Computed values

We ran PBE on Ga2AlInSb4 [Pmm2] (2 + 2 superlattice) and found that its calculated density is 5.026 g/cm^3, its ⟨dNN⟩ is 2.721 Å, its lattice parameter a is 4.471 Å, its unit-cell edge length b is 18.07 Å, its cell parameter along the c axis is 6.282 Å and its average distance from Al to its 4 nearest neighbors is 2.710 Å.